Computed values

Compound & Case & Method & Remark & min. d(Mo–Ta), adsorbate Mo to surface Ta [Å] \\
\hline
MoOCl$_4$ on Ta-ended bare θ-TaN(0001) & coverage 1.12 per nm², reacted: split into MoCl2 (on Ta), O (on Ta) and 2 × Cl (on Ta), 1 Mo-O and 2 Mo-Cl bonds opened & rev-vdW-DF2 & the surface is metastable, as it has a lower form & 2.48 \\